We ran LDA on r²SCAN+rVV10 geometries on a vacuum-separated ZrO₂ (011) slab containing 8 cation layers and constructed from the monoclinic structure (space group P21/c) (H₂O coverage of 3 per 38 Å² on each side) (remark: not checked against measurements) and found that its energy with respect to the bulk monoclinic (P21/c) phase and isolated H₂O at 0 K is -156.6 meV per cation.